Crystal  Space group  Functional  Remark  Result
Cs9InO4  I4/mcm  r²SCAN+rVV10  -  abs(C_Q) for O 3.64 MHz; highest zero-field quadrupole resonance frequency of the O nuclei 1.09 MHz
MnNb2Te6  C2/m  r²SCAN+rVV10  -  ⟨q_Bader⟩(Mn) 0.83 e; ⟨q_Bader⟩(Nb) 1.12 e; ⟨q_Bader⟩(Te) -0.51 e
Rb3CdBr5  I4/mcm  r²SCAN+rVV10  -  ⟨q_Bader⟩(Rb) 0.85 e; ⟨q_Bader⟩(Cd) 1.00 e; ⟨q_Bader⟩(Br) -0.71 e
CsBa2CoO4  Cmcm  HSE06  -  theoretical band-gap energy 2.93 eV
Mg3AsN  P4/mbm  HSE06  -  theoretical min. direct gap 2.25 eV; theoretical SOC-corrected band gap 2.19 eV
ZnSbF5  C2/c  r2SCAN  -  C44 18.4 GPa; C55 41.0 GPa; C66 3.7 GPa; C15 29.3 GPa; C25 -8.5 GPa; C35 -4.9 GPa
Hf3NbC4  Cmmm  r2SCAN  -  density of states at the Fermi level with spin-orbit coupling 0.19 per eV per atom; spin-orbit-corrected cohesive energy E_coh 7.85 eV atom⁻¹
ordered Mg0.4Cd0.6Se  I-4m2  r²SCAN+rVV10  -  m_e* in the ab plane 0.16 m_0; electron effective mass along c 0.17 m_0
ordered Ba2.5Sr2.5Bi3  Amm2  r²SCAN+rVV10  -  shortest Sr–Bi bond length 3.37 angstrom; shortest Ba–Bi bond length 3.44 angstrom
CaAuF6  P-1  r2SCAN  -  Weiss temperature θ_W -105 K
Ti5TaIr6  Immm  r2SCAN  -  intraband plasma frequency 3.52 eV; r.m.s. Fermi speed 3.52 ×10⁵ m/s; product of electrical resistivity ρ and carrier mean free path λ 17.3 ×10⁻¹⁶ Ω m²; ω_p,min 3.46 eV; largest principal value of ω_p 3.56 eV; resistivity × MFP along the best axis 15.0 ×10⁻¹⁶ Ω m²
Ca2YBiO6  R-3  r2SCAN  -  r2SCAN E_g w/o SOC 2.91 eV
CsCuHgS2  P2/c  r²SCAN+rVV10  -  shortest Cu–S bond length 2.14 angstrom; shortest Hg–S bond length 2.55 angstrom; shortest Cs–S bond length 3.48 angstrom
C22H22N4  P-1  r²SCAN+rVV10  -  average QTAIM atomic volume of C 9.9 Å^3; average QTAIM atomic volume of H 6.2 Å^3; average QTAIM atomic volume of N 15.3 Å^3
RbInSnCl6  P312  r²SCAN+rVV10  -  shortest In–Cl bond length 2.53 angstrom; shortest Sn–Cl bond length 2.84 angstrom; shortest Rb–Cl bond length 3.24 angstrom
Nb6CoGa2  P-62m  r2SCAN  -  Nb 4d PDOS at E_F (states/eV/Nb atom) 0.63; Co 3d PDOS at E_F (states/eV/Co atom) 0.60; Ga 4s PDOS at E_F (states/eV/Ga atom) 0.011; Ga 4p PDOS at E_F (states/eV/Ga atom) 0.16
Ba6Te5Se  C2/m  r²SCAN+rVV10 shifted to the HSE06 gap  -  static index of refraction (electronic only) 2.31; high-frequency dielectric constant 5.33; refractive index at 589 nm 2.51; birefringence in the long-wavelength limit 0.001; refractive-index anisotropy at 589 nm 0.002; optical absorption edge at 1 μm⁻¹ (direct transitions only) 2.70 eV
BaAg2GeTe4  I222  r²SCAN+rVV10  -  L* 67; a* -6; CIE 1976 b* coordinate 3; C* 7
TbZnSn2  P4/nmm  r2SCAN  -  average QTAIM atomic volume of Tb 18.4 Å^3; average QTAIM atomic volume of Zn 17.5 Å^3; average QTAIM atomic volume of Sn 28.5 Å^3
Mg2Ga2S5  P-3m1  r²SCAN+rVV10 shifted to the HSE06 gap  -  refractive index at 589 nm (E ⊥ c) 2.37; refractive index for 589 nm light polarised parallel to the c-axis 2.47
ordered MnGa0.5Al0.5  P4/mmm  r2SCAN  -  principal EFG component V_zz at the Mn site 5.18 ×10²¹ V/m²; asymmetry parameter η of the Mn EFG tensor 0.28; abs(C_Q) for Mn 41.3 MHz; highest zero-field quadrupole resonance frequency of the Mn nuclei 12.2 MHz; principal EFG component V_zz at the Ga site -2.22 ×10²¹ V/m²; asymmetry parameter η of the Ga EFG tensor 0.00
AgCuCr2O4  P-6m2  r²SCAN+U  -  distance to the convex hull 0.0 meV/atom; D_calc 6.16 g/cm3
ordered Sr0.5Ca0.5As  P-62m  HSE06  -  theoretical band-gap energy 0.35 eV
Ba3LaY2Te6  C2/m  r²SCAN+rVV10  metallic, and in good metals electrons carry most of the heat  K/G 1.83; longitudinal speed of sound 3.75 km s⁻¹; transverse speed of sound 2.11 km s⁻¹; average acoustic velocity 2.35 km s⁻¹; characteristic Debye temperature Θ 212 K; minimum lattice thermal conductivity 0.41 W m-1 K-1